one H2S molecule on free-standing nanoporous graphene (one C6 ring removed, 6 pore-edge C atoms replaced by N), at the transition state for passing through by RPBE-D3(0) on r2SCAN+rVV10 geometries (remark: the molecule can also react with the sheet) -> net spin moment 0.84 μ_B
vacancy of Mo in free-standing monolayer MoS2 (2H) under 2% biaxial compression by HSE06 (remark: the spin is unsure; such sites, shapes and spins missed their lab check) -> μ_spin, net, at charge +1 1 μ_B
an N vacancy near the interface of SiO2 on Si3N4, 4.6 Å into the amorphous Si3N4 from interface 1, at a site bonded to 3 Si by HSE06 (remark: one site in one model) -> M_tot (spin) for charge state +2 1 μ_B, smallest Si-Si interatomic distance across the vacant site (charge state +2) 2.91 Å, largest Hirshfeld atomic magnetic moment, on Si, in charge state +2 0.33 μ_B
H interstitial defect near the Al2O3–Al0.25Ga0.75N(0001) interface, 1.2 Å into the amorphous Al2O3 from interface 1, the Ga face, (0001), of Al0.25Ga0.75N against Al2O3, bonded to 1 O at charge +1, bonded to 1 Al at charge -1 by HSE06 (remark: one site in one model) -> M_tot (spin) for charge state +1 0.00 μ_B, minimum bond length at the H atom (H–O bond), charge state +1 0.973 Å, atomic charge of H in the intrinsic atomic orbital basis, charge state +1 0.39 e
N vacancy in the near-interface region of Si3N4 on polar-face GaN, 1.4 Å into the amorphous Si3N4 from interface 2, the N face, (000-1), of GaN against Si3N4, at a site bonded to 3 Si by HSE06 (remark: one site in one model) -> M_tot (spin) for charge state 0 1 μ_B, smallest Si-Si interatomic distance across the vacant site (charge state 0) 2.38 Å, largest Hirshfeld atomic magnetic moment, on Si, in charge state 0 0.46 μ_B
Ti_ad on free-standing ML h-BN by HSE06 (remark: such sites, shapes and spins missed their lab check) -> μ_spin, net, at charge +2 2 μ_B, d_min(Ti–N) in charge state +2 2.24 Å, Bader (QTAIM) charge of the Ti atom, q = +2 1.53 e, μ_spin, net, at charge +1 3 μ_B, d_min(Ti–N) in charge state +1 2.38 Å, Bader (QTAIM) charge of the Ti atom, q = +1 0.98 e
an O vacancy with added S near the interface of amorphous SiO2 on amorphous InGaZnO4 (model 2), 1.3 Å into the amorphous InGaZnO4 from interface 2 by HSE06 (remark: one site in one model; its depth differs with its charge) -> M_tot (spin) for charge state +4 0.00 μ_B, minimum bond length at the S atom (S–O bond), charge state +4 1.588 Å, atomic charge of S in the intrinsic atomic orbital basis, charge state +4 0.88 e
an O vacancy near the interface of SiO2 on the polar faces of 4H-SiC, 2.5 Å into the amorphous SiO2 from interface 2, the C face, (000-1), of 4H-SiC against SiO2, at a site bonded to 2 Si by HSE06 (remark: one site in one model) -> M_tot (spin) for charge state 0 0.00 μ_B, smallest Si-Si interatomic distance across the vacant site (charge state 0) 2.63 Å
one Ta atom on free-standing pristine monolayer 1H-WS2, at its deepest site by r2SCAN+rVV10 (remark: a lower state that displaces an atom of the sheet isn't counted) -> net magnetic moment (spin) 1 μ_B
O vacancy near the interface of the (001) face of monoclinic ZrO2 on amorphous SiO2, 0.6 Å into the amorphous SiO2 from interface 1, at a site bonded to 1 Si + 1 Zr by HSE06 (remark: one site in one model) -> M_tot (spin) for charge state -2 0.00 μ_B, shortest Si-Zr distance across the vacancy in charge state -2 2.83 Å, largest Hirshfeld atomic magnetic moment, on Zr, in charge state -2 0.29 μ_B
dangling bond of C3≡Si• type near the Al2O3/4H-SiC(0001) interface, 0.9 Å into the 4H-SiC from interface 1, the Si face, (0001), of 4H-SiC against Al2O3 by HSE06 (remark: one site in one model) -> M_tot (spin) for charge state 0 1 μ_B, minimum bond length at the Si atom (Si–C bond), charge state 0 1.882 Å, atomic charge of Si in the intrinsic atomic orbital basis, charge state 0 0.79 e, largest Hirshfeld atomic magnetic moment, on Si, in charge state 0 0.54 μ_B
vacant O site with H introduced at the defect near the boundary between Si4O5N2 and (001)-oriented Si, 0.3 Å into the amorphous Si4O5N2 from interface 1 by HSE06 (remark: one site in one model; its depth differs with its charge) -> M_tot (spin) for charge state -1 0.00 μ_B, minimum bond length at the H atom (H–Si bond), charge state -1 1.468 Å, atomic charge of H in the intrinsic atomic orbital basis, charge state -1 -0.17 e